Calculated properties

ordered Hg$_{0.5}$Zn$_{0.5}$Se, (100)-oriented film, approximately 11 Å in thickness, {10-10}-oriented in the parent hexagonal frame, sulfur in place of the outermost selenium / PBEsol / mean nearest-neighbour distance 2.396 Å / z$_{max}$ − z$_{min}$ of the atomic positions 8.464 Å / nearest-neighbour distance from a substitution site to the rest of the slab 2.216 Å
MoCoNi$_{2}$(0 0 1) surface (Cmcm, orthorhombic), 6.2 Å thin film / r2SCAN / mean nearest-neighbour distance 2.441 Å / film thickness measured between the outermost atomic centers 4.087 Å / shortest nearest-neighbor distance 2.421 Å